Simulation summary

1. Mn2FeInN (space group P4/mmm), neutral Fe_In, 30-atom supercell: r2SCAN+rVV10 N(E) within ~0.4 eV of EF 0.462 states/eV per atom, spin polarization P close to the Fermi level -38.60 %, total spin magnetic moment of the cell 57.23 μB, largest atomic spin magnetic moment 3.317 μB